Task: estimate the r2SCAN+rVV10 result for SiMe3(OMe) adsorbed on bare NiAl(110) (molecular adsorption, coverage 1.08 nm⁻²).
Answer: shortest bond from adsorbate O to surface Al 2.08 Å, largest change in Si-O bond length on adsorption 0.074 Å, largest change in C-O bond length on adsorption 0.040 Å and largest change in Si-C bond length on adsorption -0.021 Å